{"compound": "wurtzite ZnO doped with Ce (2.08% of cation sites), charge-compensated by cation vacancies (2.08% of cation sites)", "system": "fully relaxed, one Zn46CeO48 SQS, uniform switching through the layered hexagonal (P6_3/mmc) structure", "method": "HSE06 on r2SCAN+rVV10 geometries", "remark": "not checked against measurements", "energy barrier to polarisation reversal, ΔE_b [meV per formula unit]": 134.5}
{"compound": "a-HfO2 (6.7 OH/nm²)", "system": "N atom (bonded to 2 C and Hf) of intact adsorbed HfCp(NMe2)3, coverage 0.84 × 10¹⁴ cm⁻²", "method": "r2SCAN ΔSCF on r2SCAN+rVV10 geometries", "remark": "not checked against measurements; one small patch, and a learned potential made the glass; at best metastable, as a reacted form is lower; a bond of the surface opens", "core-level N 1s binding-energy shift relative to N bonded to 2 C and Hf in gaseous HfCp(NMe2)3, a mean over 3 such atoms [eV]": -0.68, "initial-state part of the N 1s shift relative to N bonded to 2 C and Hf in gaseous HfCp(NMe2)3, a mean over 3 such atoms [eV]": 0.09, "ΔE_FS, final-state part of the N 1s CLS referenced to N bound to 2 C and Hf in gaseous CpHf(NMe2)3, mean of 3 such atoms [eV]": -0.77}